First-principles data

| Formula | Case | Method | Remark | Result |
|---|---|---|---|---|
| pristine (110) facet of Mo | ordered monolayer of the carboxylic acid C13H10O2 (R-COOH → RCOO* + ½ H2, R = biphenyl-4-yl) | r2SCAN+rVV10 on rev-vdW-DF2 geometries | not checked against measurements; a small difference, which magnifies errors; at one density or more, a carboxylate has bent over, and binds through its carbon too | reaction energy per added molecule (on going from 3.58 to 4.09 per nm², negative if favourable) -2.9 eV; reaction energy per added molecule (on going from 4.09 to 4.77 per nm², negative if favourable) -2.3 eV |
| bare Ru(0001) | inhibitor layer of diethyl sulfide (bound by Et2S → C2H5S* + C2H5*), 1.57 nm² cell | rev-vdW-DF2//r2SCAN+rVV10 | r2SCAN+rVV10 missed its lab check on layers' densities and losses; this form may be reached only by further steps | reaction energy per added molecule (from 0 to 0.6 per nm²) -2.95 eV; reaction energy per added molecule (from 0.6 to 1.3 per nm²) -2.67 eV; reaction energy per added molecule (from 1.3 to 1.9 per nm²) -2.60 eV; reaction energy per added molecule (from 1.9 to 2.5 per nm²) -2.16 eV; reaction energy per added molecule (from 2.5 to 3.2 per nm²) -1.05 eV |
| clean (111) surface of copper | inhibitor layer of methanethiol (bound by MeSH → CH3S* + ½ H2), lateral cell area: 1.48 nm² | rev-vdW-DF2//r2SCAN+rVV10 | r2SCAN+rVV10 missed its lab check on layers' densities and losses | reaction energy per added molecule (from 4 to 4.7 per nm²) -1.00 eV; reaction energy per added molecule (from 4.7 to 5.4 per nm²) -1.02 eV; reaction energy per added molecule (from 5.4 to 6.1 per nm²) -1.03 eV; reaction energy per added molecule (from 6.1 to 6.7 per nm²) 0.38 eV |
| amorphous SiO2 with 4.1 Si-CH3 per nm² | inhibitor layer of aniline (bound by aniline → C6H6N* + H*, opening a bond of the surface), 1.45 nm² cell | ωB97M-V//r2SCAN+rVV10 | r2SCAN+rVV10 missed its lab check on layers' densities and losses; one patch of a glass that a learned potential made; sensitive to the site; the slab may have a lower form; this layer may not form | reaction energy per added molecule (from 0 to 0.7 per nm²) -1.32 eV; reaction energy per added molecule (from 0.7 to 1.4 per nm²) -0.62 eV; reaction energy per added molecule (from 1.4 to 2.1 per nm²) -0.66 eV; reaction energy per added molecule (from 2.1 to 2.8 per nm²) -0.20 eV; reaction energy per added molecule (from 2.8 to 3.4 per nm²) 0.40 eV |
| amorphous HfO2 with 6.7 OH per nm² | inhibitor layer of pivalic acid (bound by tBuCOOH + OH* → C5H9O2* + H2O), 1.19 nm² cell | ωB97M-V//r2SCAN+rVV10 | r2SCAN+rVV10 missed its lab check on layers' densities and losses; one patch of a glass that a learned potential made | reaction energy per added molecule (from 0 to 0.8 per nm²) -0.74 eV; reaction energy per added molecule (from 0.8 to 1.7 per nm²) -0.95 eV; reaction energy per added molecule (from 1.7 to 2.5 per nm²) -0.96 eV; reaction energy per added molecule (from 2.5 to 3.3 per nm²) -0.80 eV; reaction energy per added molecule (from 3.3 to 4.2 per nm²) 0.39 eV |
| clean (110) surface of tungsten | inhibitor layer of dichlorodimethylsilane (bound by SiMe2Cl2 → SiC2H6* + 2 Cl*), lateral cell area: 1.48 nm² | RPBE//r2SCAN+rVV10 | r2SCAN+rVV10 missed its lab check on layers' densities and losses; its electronic state is in doubt | reaction energy per added molecule (from 0 to 0.7 per nm²) -1.52 eV; reaction energy per added molecule (from 0.7 to 1.3 per nm²) -1.44 eV; reaction energy per added molecule (from 1.3 to 2 per nm²) -0.76 eV; reaction energy per added molecule (from 2 to 2.7 per nm²) 2.28 eV |
| clean (100)-oriented TiN surface | inhibitor layer of butylamine (bound by BuNH2 → C4H10N* + ½ H2), lateral cell area: 1.78 nm² | rev-vdW-DF2//r2SCAN+rVV10 | r2SCAN+rVV10 missed its lab check on layers' densities and losses | reaction energy per added molecule (from 0 to 0.6 per nm²) -0.72 eV; reaction energy per added molecule (from 0.6 to 1.1 per nm²) -0.72 eV; reaction energy per added molecule (from 1.1 to 1.7 per nm²) -0.90 eV; reaction energy per added molecule (from 1.7 to 2.2 per nm²) -0.83 eV; reaction energy per added molecule (from 2.2 to 3.4 per nm²) -0.78 eV; reaction energy per added molecule (from 3.4 to 3.9 per nm²) -0.89 eV |
| bare monoclinic WO3(001) substrate | ordered monolayer of the phosphonic acid C12H24F3O3P (R-PO(OH)2 → RPO3H* + H*, R = 12,12,12-trifluorododecyl, H* on a surface anion) | r2SCAN+rVV10 on rev-vdW-DF2 geometries | not checked against measurements; a small difference, which magnifies errors; at one density or more, protons moved, so the layer isn't quite the equation's product | reaction energy per added molecule (on going from 1.84 to 3.69 per nm², negative if favourable) -3.1 eV |
| amorphous Al2O3 with 7.2 OH per 100 Å² of surface | inhibitor layer of methanethiol (bound by MeSH + OH* → CH3S* + H2O), lateral cell area: 1.11 nm² | optB88-vdW//r2SCAN+rVV10 | r2SCAN+rVV10 missed its lab check on layers' densities and losses; one patch of a glass that a learned potential made; the slab has a lower form | reaction energy per added molecule (from 0 to 0.9 per nm²) 0.20 eV; reaction energy per added molecule (from 0.9 to 1.8 per nm²) 0.21 eV; reaction energy per added molecule (from 1.8 to 2.7 per nm²) 0.07 eV; reaction energy per added molecule (from 2.7 to 3.6 per nm²) 0.30 eV |
| bare (111)-oriented Cu2O surface | ordered monolayer of the sulfonic acid C18H38O3S (R-SO3H → RSO3* + H*, R = octadecyl, H* on a surface anion) | r2SCAN+rVV10 on rev-vdW-DF2 geometries | not checked against measurements; a non-stoichiometric surface may be more stable; a small difference, which magnifies errors; at one density or more, not every molecule is bonded to the surface; at one density or more, protons moved, so the layer isn't quite the equation's product; at one density or more, includes a rearrangement of the surface | reaction energy per added molecule (on going from 3.23 to 4.84 per nm², negative if favourable) -2.4 eV |
| bare rutile TiO2(110) | ordered monolayer of the thiol C8H18S (R-SH → RS* + H*, R = octyl, H* on a surface anion) | rev-vdW-DF2 | not checked against measurements; sensitive to the slab's thickness; a small difference, which magnifies errors; at one density or more, protons moved, so the layer isn't quite the equation's product | reaction energy per added molecule (on going from 2.61 to 3.49 per nm², negative if favourable) -1.3 eV |